DFT results

crystal; space group; case; method; remark; result; observed
YF₃; Pnma; biaxially strained by +4.5% in the (001) plane; DFT-PBEsol; -; theoretical energy gap 7.38 eV; -
Ge2BiIn3Te8; Pm; -; DFT-r2SCAN; -; "theoretical density 6.587 g/cc; average nearest-neighbour interatomic distance 2.876 Å; unit-cell parameter a 7.230 Å; lattice parameter b 4.171 Å; cell parameter along the c axis 14.44 Å; lattice angle β of the conventional cell 95.41 degrees"; -
SiC; P3m1; -; DFT-PBE; -; "unit-cell parameter a 3.101 Å; cell parameter along the c axis 12.69 Å; theoretical density 3.151 g/cc; average nearest-neighbour interatomic distance 1.899 Å"; SiC (α (mainly 6H), P63mc): density = 3216 kg/m³ (ceramic, hot-pressed, Al-based sintering aid)
In₂GaAl₂Sb₅; Cm; -; mBJ; -; electron band mass 0.06 m_e; -
Ga₄PAs₂Sb; Cm; -; DFT-r2SCAN; -; hole effective mass (harmonic mean over directions) 0.116 m_e; -
NbMn₂Ni; R3̄m; -; DFT-PBE; -; maximum local spin moment 2.030 μB; -
WMo3Te8; Pmm2; -1% biaxial strain in the (010) plane; DFT (LDA); -; theoretical energy gap 0.77 eV; -
CdMg₃S₃Te; P3m1; ε_biax = +2% in the (0001) plane, all other strains zero; PET-MAD-S 1.6+D3(BJ) (machine-learned potential); -; "E(ε) − E(0) 7.326 meV atom⁻¹; ⟨σ_∥⟩ (tension positive) 2.243 GPa"; -
Ta₂TiCo₉; P3̄m1; -; PW91; doubtful: it includes the strain energy of another functional's geometry; formation energy per atom -0.23 eV/atom; -
ZnSnP₂; Aem2; -; HSE06@PBE; -; theoretical energy gap 1.49 eV; ZnSnP2 (I-42d): band gap = 1.45 eV (298 K)
MnFeCo₂Ni₄; C2/m; -1.2% [001] uniaxial strain; MEAM (force field); -; V/N 11.2 Å³/atom; -
Y2TaNbO8; C2; +1% biaxial strain in the (001) plane; DFT-PBEsol; -; "unit-cell parameter a 7.029 Å; lattice parameter b 11.01 Å; cell parameter along the c axis 5.050 Å; theoretical density 6.568 g/cc; average nearest-neighbour interatomic distance 1.959 Å; shortest center-to-vertex distance in the Y coordination polyhedron 2.295 Å"; -